First-principles data

| crystal | system | functional | remark | energy of the substitutional H above the most stable state of H there [eV] | energy of the interstitial H above the most stable state of H there [eV] |
|---|---|---|---|---|---|
| H diffusion in bulk Cu | - | RPBE | the same calculation in r2SCAN missed its lab check | 0.84 | 0.00 |
| H hopping along the coincidence-site interface of Cu(111) with Si-terminated cubic 3C-SiC(111) | commensurate 13:9 interface supercell, rotated 13.9°, SiC strained -1.4%/-1.4% | r²SCAN | this method missed its lab check; an idealized interface | 0.40 | 0.00 |
| H diffusion in fcc Ir along the Σ3 (112) symmetric tilt grain boundary with tilt axis [1-10] | - | r²SCAN | this method missed its lab check | 1.13 | 0.00 |
| in-plane H diffusion at the Al(111)/TiN(111) coincidence interface (Ti-terminated TiN) | commensurate 13:12 interface supercell, rotated 16.1°, TiN strained -1.7%/-1.7% | RPBE | the same calculation in r2SCAN missed its lab check; an idealized interface | 0.52 | 0.00 |